Simulation summary

We ran r2SCAN on a zinc–carbon defect pair (Zn_Si–Cᵢ) in diamond cubic silicon (space group Fd3̄m) (N↑ − N↓ equivalent to 1 μB at q = +1 and 0 μB at q = 0) (remark: it has rearranged away from the named sites; the same atoms are lower as another defect; such energies were too low in their lab check) and found that its vertical emission energy for recombination of a conduction band electron with the defect in charge state +1 is 0.41 eV and its vertical optical ionization energy, hole to the valence band, initial charge state +1 is 0.36 eV. When the N-S pair (interstitial N and S on Mo's site) in Mo (space group Im-3m) (108-site supercell) is calculated with PBEsol on rescaled r2SCAN geometries (remark: not checked against measurements; the interaction reaches far, so further shells and periodic images may matter; only an order of magnitude, with no vibrational entropy), the log₁₀ K_pair at 100 °C (dilute-limit equilibrium ratio of pair concentration to the product of isolated-solute concentrations, all per host atom) is 12.9 and the log₁₀ K_pair at 400 °C (dilute-limit equilibrium ratio of pair concentration to the product of isolated-solute concentrations, all per host atom) is 7.0. When gaseous Ge(OH)(Me-amd) (name: (N,N'-dimethylacetamidinato)(hydroxo)germanium) is calculated with binary-encounter-Bethe (BEB) theory on G0W0 levels//ωB97X-D3(BJ) (remark: not checked against measurements), the 10 eV total electron ionisation (EI) cross-section is 0.569 Å², the 12 eV total electron ionisation (EI) cross-section is 1.54 Å², the 15 eV total electron ionisation (EI) cross-section is 3.55 Å², the 20 eV total electron ionisation (EI) cross-section is 8.06 Å², the 30 eV total electron ionisation (EI) cross-section is 14.6 Å² and the 50 eV total electron ionisation (EI) cross-section is 20.0 Å². We ran optB88-vdW on rev-vdW-DF2 geometries on an ordered monolayer of the sulfonic acid C12H26O3S (R-SO3H → RSO3* + H*, R = dodecyl, H* on a surface anion) on unfunctionalized MgO(100) (grafting density 4.55 molecules/nm², 2 per simulation cell) (remark: this kind of calculation missed its lab check; such changes were mostly too negative) and found that its surface-dipole contribution to the work function change on coating (vacuum-level step, no band bending) is 1.30 eV. We ran r2SCAN molecular dynamics on the recoil ejection of Cl from the surface of rearranged form of amorphous SiO2 with OH, then modified (added HCl: 2.8 per nm²) (kick along the outward normal to the Cl atom, which has no covalent bonds to the surface and lies 0.25 Å below the highest atom, 1.45 nm² cell at 0 K) (remark: not checked against measurements; a learned potential made the glass) and found that its estimated outward translational kinetic energy of emitted HCl far from the surface, given a recoil of 1.994 eV is 0.06 eV, its estimated outward translational kinetic energy of emitted HCl far from the surface, given a recoil of 2.161 eV is 0.12 eV, its estimated outward translational kinetic energy of emitted HCl far from the surface, given a recoil of 2.979 eV is 0.13 eV, its estimated outward kinetic energy Ek retained by the chlorine atom after ejection by a recoil of 7.786 eV is 0.26 eV and its estimated outward kinetic energy Ek retained by the chlorine atom after ejection by a recoil of 8.214 eV is 0.85 eV. When substitutional In on an Hf site near the amorphous HfO₂/amorphous InGaZnO₄ interface (5.7 Å from interface 1 in a-HfO₂, coordinated by 7 O) is calculated with HSE06 (remark: one site in one model; shallow levels aren't counted), the stable charge state at the a-InGaZnO₄ VBM is 1 e and the stable charge state with the Fermi level at the conduction band minimum of a-InGaZnO₄ is -1 e. We ran r2SCAN+rVV10 on hydroxylated β-Ga₂O₃(010) (5.8 terminal + 5.8 bridging OH per nm²) with adsorbed CO₂ (molecular adsorption, coverage 0.73 nm⁻²) and found that its shortest nonbonded distance from O of the adsorbed species to Ga of the substrate surface is 2.80 Å and its maximum change in C–O bond length upon adsorption is 0.003 Å. We ran TASK on Ga interstitial near the amorphous Al₂O₃/amorphous InGa₃Zn₂O₈ interface (1.3 Å into the amorphous InGa3Zn2O8 from interface 1, bonded to 4 O at charge +3, bonded to 1 Ga + 3 O at charge +1) (remark: one site in one model; includes a wider rearrangement of the stack; the defect moves or rebonds away from this site; not converged with the cell's size; an unsure charge correction; the same calculation in HSE06 missed its lab check) and found that its (+3/+1) charge transition level above the VBM of amorphous InGa₃Zn₂O₈ is 2.57 eV. When an ordered monolayer of the carboxylic acid C13H23F3O2 (R-COOH → RCOO* + ½ H2, R = 12,12,12-trifluorododecyl) on (111) face of bare platinum (grafting density 5 molecules/nm², 1 per simulation cell) is calculated with rev-vdW-DF2, the number of tail bonds in the gauche conformation is 0 per cell, the avg. no. of bonds to substrate is 2 per molecule and the average O–Pt bond length (molecule–surface) is 2.12 Å. We ran ωB97X-D3(BJ) on the gas-phase oxidative addition Ir(C2H4)(acac) + CH3OH → IrH(C2H4)(CH3O)(acac) (acac: acetylacetonate) and found that its Hirshfeld (stockholder) charge of iridium in the product is 0.32 e. We ran r2SCAN on an O atom (bonded to 3 In; 3.86 Å from the defect) at an O vacancy with one H 4.1 Å away (charge -1; as H on metal; the missing O was bonded to 1 In and 2 Ga; the metals nearest to the vacant site are In at 1.6 Å, In at 1.6 Å, In at 2.9 Å, In at 3.2 Å and Ga at 3.5 Å) in a-In-Ga-O (cation ratio In:Ga = 2:1) (remark: such values missed their lab check; a learned potential made the glass; metals trap two of the electrons, and in HSE06 such forms are almost never as stable as charge +1) and found that its ¹⁷O C_Q is 6.04 MHz and its quadrupolar asymmetry is 0.65. When sulfur incorporated on the oxygen sublattice (S_O) in alpha-quartz germanium oxide (total magnetic moment 0 μB for q = +2 and 1 μB for q = +1, metastable configuration at q = +2) is calculated with r2SCAN (remark: the same atoms are lower as another defect), the mass-weighted lattice relaxation ΔQ between the +2 and +1 charge states is 9.69 amu^½ Å and the largest single-atom relaxation between charge states +2 and +1 is 1.14 Å. We ran r2SCAN ΔSCF on the O atom (of those within 4 Å) whose 1s level changes most at an O vacancy holding one H (charge +1) in a-In-Zn-O (cation ratio In:Zn = 2:1) (remark: not checked against measurements; a learned potential made the glass; some sites aren't minima in HSE06; some sites include a lasting rearrangement of the glass) and found that its 1σ spread of the O 1s core-level binding-energy shift over 24 sites is 0.36 eV. When vacancy-mediated migration of osmium in IrAl (space group Pm3̄m) (initial configuration Os on Al site plus V(Al), ground-state pair has Os shifted to the Ir site) is calculated with r2SCAN, the Bader charge on Os in the most stable configuration is -1.75 e, the μ(Os) in the lowest-energy state is 0 μB, the defect relaxation volume in the ground state is -3.6 Å3, the closest Os-Al contact in the lowest-energy structure is 2.54 Å and the closest Os-Ir contact in the lowest-energy structure is 2.56 Å. We ran r2SCAN+rVV10 on layered hexagonal GaN co-doped with 16.7 cat% Be and 16.7 cat% Ge, held flat (stress-free, Ga₃₂Be₈Ge₈N₄₈ SQS supercell, one configuration) and found that its effective number of nearest neighbors of N is 3.2 and its d_mean(N), bond length is 1.862 Å. We ran HSEsol on Sc on Hf's site next to Ta on Hf's site in monoclinic HfO2 (space group P21/c) (in its lowest form at each charge) (remark: the supercell may bias an open shell's anisotropy; not checked against measurements) and found that its rate of change of the formation energy with equibiaxial tensile strain in (001), charge +1, Fermi level at the top of the valence band is 76 meV/% and its strain derivative of the defect formation energy under uniaxial tension along [100], charge state +1, Fermi level at the VBM is 38 meV/%. When an O atom (bonded to 1 In and 2 Ga; 2.63 Å from the defect) at interstitial H (charge -1; as H on metal; nearest metals Ga at 1.5 Å, In at 2.3 Å, Ga at 3.2 Å, In at 3.3 Å and Ga at 3.3 Å) in a-In-Ga-O (cation ratio In:Ga = 1:1) is calculated with HSE06 on r2SCAN geometries (remark: such values missed their lab check; a learned potential made the glass; usually not the lowest form at this charge), the ¹⁷O C_Q is 4.35 MHz. When Ta on Hf's site in HfZrO4 (space group P21) (an ordered alloy) is calculated with DD-RSH-CAM (remark: spin-orbit coupling matters here, and is left out; less sure for a partly filled d or f shell; an unsure finite-size correction; the carriers may be the host's own; a charge may not be stable; this method missed its lab check), the E(4-/5-) - E_VBM is 6.17 eV and the E_CBM - E(4-/5-) is 0.55 eV. When an ordered monolayer of the carboxylic acid C5H10O2 (R-COOH → RCOO* + ½ H2, R = butyl) on bare θ-TaN(0001), ending in Ta (5.38 molecules per nm², 2 per cell) is calculated with rev-vdW-DF2 (remark: this kind of calculation missed its lab check; a carboxylate has bent over, and binds through its carbon too), the d_SAM (top uncoated-surface atom to top adsorbate atom, excl. H) is 6.7 Å. When interfacial H at coincident Cu(111)/Mo(110) (interfacial solute density of one atom per 1.11 nm², 10:8 surface cells in coincidence at 5.3°, molybdenum layer strained by 0.3% and -1.7%) is calculated with PBEsol (remark: the same calculation in r2SCAN missed its lab check; an idealized interface, with no sites tried inside the Mo; the conductor would break within itself first), the Rice-Wang embrittlement energy per solute atom, signed negative for embrittlers and positive for cohesion enhancers, solute ending up on the Mo fracture surface is -0.71 eV. We ran rev-vdW-DF2 on CHC(CF₃)(O)O* → CF₃C(O)O* + CH* on Ir(100) (remark: this method missed its lab check) and found that its forward activation barrier from the adsorbed reactant is 0.57 eV. We ran LDA on PBEsol geometries on randomly distributed substitutional F on Co sites in cobalt disilicide (CoSi₂) (space group Fm3̄m) (defect-to-lattice-site ratio 5.8:100, corresponding to 17% of the cobalt positions) (remark: many defects may have changed form on relaxing; not fully relaxed) and found that its density of states at the Fermi level is 0.23 states/(eV atom). When the reaction O-SnCl3* + H2O → O-SnCl2(OH)* + HCl (co-reactant's ligand exchange; following O-H* + SnCl4 → O-SnCl3* + HCl; the grafted Sn is bonded to one O and one OH of the surface) on hydroxylated bixbyite In₂O₃(111) surface with a bridging OH density of 3.4 nm⁻² (1.78 nm² slab cell) is calculated with HSE06-D3(BJ)//r2SCAN+rVV10 (remark: r2SCAN+rVV10 missed its lab check on barriers; no saddle was found; the barrier may be largely the molecule's release from another site), the ΔE‡ (from the adsorbed state) is 1.66 eV. We ran r2SCAN+rVV10//rev-vdW-DF2 on C₂H₅* → CH₃* + CH₂* on the Si-terminated HfSi(210) surface (b < c < a) (remark: not checked against measurements) and found that its ΔE_rxn (species adsorbed separately) is -0.15 eV. When the band of the Si-N stretch of NH2 bonded to Si (one mode per cell) at the reacting site after the step N-H* + SiH3(NiPr2) → N-SiH3* + HNiPr2 on (0001) surface of β-Si₃N₄ bearing 6.0 NH₂ and 6.0 NH per square nanometer (lateral cell size 1.5 nm²) is calculated with r2SCAN+rVV10 (remark: such values missed their lab check in r2SCAN+rVV10; the product may have lower forms), the harmonic frequency ω is 840 cm⁻¹ and the harmonic frequency with H replaced by D is 797 cm⁻¹. We ran PBE0-D3(BJ)//ωB97X-D3(BJ) on the gas-phase ion-pair formation e⁻ + Zr(OMe)4(NHMe2) → Zr(OMe)3(NHMe2)⁺ + OCH3⁻ + e⁻ (remark: not checked against measurements) and found that its thermodynamic threshold (T = 0 K) is 7.38 eV. When a carbon–hafnium defect pair (C_O–Hf_Zr) in monoclinic zirconium oxide (space group P2₁/c) (charge +3, spin 1/2, on the O site with 3 Zr at a mean 2.09 Å, about C1 symmetry, nucleus: Zr with 7 O at 2.09 to 2.23 Å, 2.92 Å from the atom with the most spin) is calculated with HSE06 (remark: the isotropic part is numerically unsure by about 3 MHz; the isotropic part lacks core polarization), the A(⁹¹Zr) principal value (smallest in magnitude) is -6.53 MHz, the A(⁹¹Zr) principal value (middle in magnitude) is -6.66 MHz and the A(⁹¹Zr) principal value (largest in magnitude) is -12.1 MHz. When atomic H on the ferromagnetic Ni(111) surface (adsorbate density 14.7 H nm⁻² (7/cell), lowest-energy position of the weakest-bound atom, remaining adsorbates on the surface) is calculated with rev-vdW-DF2, the maximal host-lattice displacement u_max produced jointly by all H atoms in the cell is 0.08 Å and the energy cost of the host-lattice distortion caused by all H atoms in the cell together is 0.07 eV. When the reaction Ru(CH2CHCHCH2)(PhEt)* → Ru(CH2CHCCH2)(PhEt)* + H* on Ru(10-15) precovered with 11.8 H per nm² (1.69 nm² cell, PhEt: ethylbenzene) is calculated with harmonic transition-state theory on optB88-vdW//rev-vdW-DF2 (remark: the same calculation in rev-vdW-DF2 missed its lab check on clean surfaces' barriers; may be too fast, as any rise to the separated fragments isn't counted), the common logarithm of the reaction probability per surface collision from the gas phase at 300 °C, layer blocking not included is 0.0. When a Zn atom (bonded to 4 O; 3.35 Å from the defect) (the higher in coupling of 2 such) at an O vacancy (charge 0; the missing O was bonded to 2 In and 2 Zn; nearest metals In at 1.7 Å, Zn at 1.9 Å, Zn at 2.1 Å, In at 2.9 Å and Zn at 3.2 Å) in a-In-Zn-O (cation ratio In:Zn = 1:5) is calculated with LAK on r2SCAN geometries (remark: such values missed their lab check; a learned potential made the glass; it may ionize in a larger cell), the C_Q(⁶⁷Zn) is 16.2 MHz. We ran PBEsol on He interstitial at the 60° 1/2⟨110⟩ dislocation in copper (Cu) (space group Fm3̄m) (Burgers vector b = 1/2⟨110⟩, ξ = ⟨110⟩, glide on (111), linear defect density of 1 per 7.6 Å) and found that its dNN(He) in the bulk is 1.80 Å and its Löwdin atomic charge on He (bulk) is 0.08 e. When O interstitial near the amorphous HfO₂/amorphous InGa₃Zn₂O₈ interface (5.9 Å into the amorphous InGa3Zn2O8 from interface 1, bonded to 1 Ga + 1 O + 1 Zn at charge 0, bonded to 3 Ga at charge -2) is calculated with HISS (remark: one site in one model; includes a wider rearrangement of the stack; not converged with the cell's size; its depth differs with its charge; the same calculation in HSE06 missed its lab check), the (0/-2) charge transition level above the VBM of amorphous InGa₃Zn₂O₈ is 2.31 eV.